DFT results

MoO3 (R3c) | r2SCAN | self-trapped electron level depth: 0.83 eV | self-trapping energy of the electron polaron: 0.08 eV
Bi4Si3O12 (I-43d) | r2SCAN | self-trapped electron level depth: 2.69 eV | self-trapping energy of the electron polaron: 0.83 eV
wolframite-type ScNbO4 (P2/c) | r2SCAN | self-trapped electron level depth: 1.18 eV | self-trapping energy of the electron polaron: 0.40 eV
Sr4Ta2O9 (P-3c1) | r2SCAN | self-trapped electron level depth: 1.94 eV | self-trapping energy of the electron polaron: 0.50 eV